Computed values

cubic Pd1 Ru1 Si2 (#225), on the lattice of RuPdGa2
functional: SCAN+rVV10
N(E) within ~0.2 eV of E<sub>F</sub>: 0.874 states/eV per atom
avg. Fermi velocity v<sub>F</sub>: 3.973 10⁵ m/s

tetragonal Ag8 Hf1 Sc1 (#83)
functional: optB88-vdW
N(E) within ~0.2 eV of E<sub>F</sub>: 0.255 states/eV per atom

tetragonal Ni1 Rh2 Sc1 (#123), on the lattice of ScRh2Pt
functional: r2SCAN
N(E) within ~0.2 eV of E<sub>F</sub>: 0.995 states/eV per atom
avg. Fermi velocity v<sub>F</sub>: 3.366 10⁵ m/s
spin polarisation in the vicinity of the Fermi level: -10.46 %
maximum local spin moment: 0.723 μB
direction-averaged ω<sub>p</sub>: 5.039 eV
unscreened plasma energy in the basal plane: 5.057 eV

orthorhombic Ca2 Mg1 Rh2 (#71)
functional: HSE06
N(E) within ~0.2 eV of E<sub>F</sub>: 0.293 states/eV per atom

Pt3CuAl2 (P3m1), +3.6% biaxial strain in the (0001) plane
functional: PBEsol
N(E) within ~0.2 eV of E<sub>F</sub>: 0.514 states/eV per atom
total energy per atom referenced to zero strain: 29.22 meV/atom
average of the two in-plane principal stresses (tension taken as positive): 8.190 GPa

cubic Cu1 Hf1 Mo1 Zr1 (#216), on the lattice of HfZrMoIr
functional: r2SCAN
N(E) within ~0.2 eV of E<sub>F</sub>: 0.673 states/eV per atom
avg. Fermi velocity v<sub>F</sub>: 4.323 10⁵ m/s
direction-averaged ω<sub>p</sub>: 4.686 eV
direction-averaged resistivity scaling figure of merit (ρ<sub>0λ</sub>): 10.73 10⁻¹⁶ Ω m²

orthorhombic O4 Pt1 Ru1 (#65), at 4 GPa
functional: r2SCAN
N(E) within ~0.2 eV of E<sub>F</sub>: 0.573 states/eV per atom

rhombohedral Hg1 In1 P1 Te1 (#160)
functional: SCAN+rVV10
N(E) within ~0.2 eV of E<sub>F</sub>: 0.036 states/eV per atom

tetragonal C1 Ge2 Pb2 Sn1 (#119), +3.6% shear strain between [001] and [110]
functional: r2SCAN
N(E) within ~0.2 eV of E<sub>F</sub>: 0.236 states/eV per atom
total energy per atom referenced to zero strain: 3.871 meV/atom
shearing stress: 1.300 GPa

hexagonal Au2 Hf1 Mg1 Si2 (#187)
functional: r2SCAN-L
N(E) within ~0.2 eV of E<sub>F</sub>: 0.243 states/eV per atom

tetragonal Pb1 Te3 (#123), on the lattice of SnTe3
functional: LDA
remark: doubtful
N(E) within ~0.2 eV of E<sub>F</sub>: 0.433 states/eV per atom
avg. Fermi velocity v<sub>F</sub>: 10.40 10⁵ m/s

hexagonal In1 Ni1 Ti1 (#194), on the lattice of TiPtIn
functional: PBEsol+SOC
N(E) within ~0.2 eV of E<sub>F</sub>: 0.870 states/eV per atom
maximum local spin moment: 0.000 μB

tetragonal Pt1 Ta1 (#129), +3% biaxial strain in the (100) plane, other dimensions held
functional: optB88-vdW
N(E) within ~0.2 eV of E<sub>F</sub>: 0.496 states/eV per atom
avg. Fermi velocity v<sub>F</sub>: 5.438 10⁵ m/s
total energy per atom referenced to zero strain: 42.89 meV/atom
average of the two in-plane principal stresses (tension taken as positive): 12.50 GPa

tetragonal Ge2 N2 S1 (#139)
functional: r2SCAN+SOC
N(E) within ~0.2 eV of E<sub>F</sub>: 0.299 states/eV per atom

cubic Hf3 O1 Ta1 (#221)
functional: HSE06
N(E) within ~0.2 eV of E<sub>F</sub>: 0.342 states/eV per atom

tetragonal Ni1 Si4 Ti1 (#123)
functional: PBEsol
N(E) within ~0.2 eV of E<sub>F</sub>: 0.360 states/eV per atom
modulus of rigidity (Hill average): 98.61 GPa
Hill-averaged Young's modulus: 242.4 GPa
elastic constant C<sub>11</sub>: 240.1 GPa
elastic constant C<sub>12</sub>: 96.11 GPa
elastic constant C<sub>13</sub>: 100.2 GPa

monoclinic Re3 S5 Te1 (#8)
functional: rev-vdW-DF2
N(E) within ~0.2 eV of E<sub>F</sub>: 0.649 states/eV per atom

orthorhombic Cr1 Hf2 N1 (#71), on the lattice of Hf2TiN
functional: MN15-L
N(E) within ~0.2 eV of E<sub>F</sub>: 0.596 states/eV per atom
avg. Fermi velocity v<sub>F</sub>: 3.080 10⁵ m/s
spin polarisation in the vicinity of the Fermi level: 33.78 %
maximum local spin moment: 3.385 μB

cubic Cu1 Pd1 Sc1 Sn1 (#216)
functional: BLYP
N(E) within ~0.2 eV of E<sub>F</sub>: 0.414 states/eV per atom
avg. Fermi velocity v<sub>F</sub>: 5.401 10⁵ m/s
modulus of rigidity (Hill average): 17.21 GPa
Hill-averaged Young's modulus: 48.63 GPa
elastic constant C<sub>11</sub>: 97.99 GPa
elastic constant C<sub>12</sub>: 90.19 GPa

TaRh3 (P63/mmc)
functional: r2SCAN
N(E) within ~0.2 eV of E<sub>F</sub>: 0.645 states/eV per atom

cubic Al1 In1 La1 Y1 (#216)
functional: r2SCAN-L
N(E) within ~0.2 eV of E<sub>F</sub>: 0.458 states/eV per atom
avg. Fermi velocity v<sub>F</sub>: 4.589 10⁵ m/s

orthorhombic N4 Ta1 Ti2 Zr1 (#25)
functional: SCAN
N(E) within ~0.2 eV of E<sub>F</sub>: 0.419 states/eV per atom

tetragonal Ir1 La1 P1 (#109)
functional: LDA
N(E) within ~0.2 eV of E<sub>F</sub>: 0.598 states/eV per atom

cubic Sn1 V6 W1 (#200), on the lattice of V6WGe
functional: PBEsol
N(E) within ~0.2 eV of E<sub>F</sub>: 0.760 states/eV per atom

tetragonal Bi1 O1 Te1 (#139), on the lattice of BiSeO
functional: r2SCAN+D4
N(E) within ~0.2 eV of E<sub>F</sub>: 0.072 states/eV per atom

rhombohedral Nb1 Ta2 W4 (#166)
functional: LDA
remark: doubtful: the average over energy may be far from the value at the Fermi level itself, and can even change the other way
N(E) within ~0.2 eV of E<sub>F</sub>: 0.554 states/eV per atom

orthorhombic Ga1 La2 Si3 (#25)
functional: r2SCAN+SOC
N(E) within ~0.2 eV of E<sub>F</sub>: 0.538 states/eV per atom

tetragonal As1 Ta1 Y1 (#139), +2.25% biaxial strain in the (001) plane
functional: MS-B86bl
N(E) within ~0.2 eV of E<sub>F</sub>: 0.616 states/eV per atom
total energy per atom referenced to zero strain: 15.68 meV/atom
average of the two in-plane principal stresses (tension taken as positive): 5.288 GPa

Pt5GaP (P4/mmm)
functional: rev-vdW-DF2
N(E) within ~0.2 eV of E<sub>F</sub>: 0.170 states/eV per atom

cubic Au1 Ta3 (#223), on the lattice of Hf3Au
functional: LDA
N(E) within ~0.2 eV of E<sub>F</sub>: 1.570 states/eV per atom

cubic ordered LaSe<sub>0.75</sub>S<sub>0.25</sub> (#221), on the lattice of Y4Se3S
functional: PBEsol+SOC
remark: doubtful: the k-mesh, or the interpolation on it, may be too coarse
N(E) within ~0.2 eV of E<sub>F</sub>: 0.438 states/eV per atom

HfIrCu (Cmcm), -2.25% biaxial strain in the (010) plane
functional: r2SCAN+rVV10
N(E) within ~0.2 eV of E<sub>F</sub>: 0.504 states/eV per atom
total energy per atom referenced to zero strain: 15.34 meV/atom
average of the two in-plane principal stresses (tension taken as positive): -7.114 GPa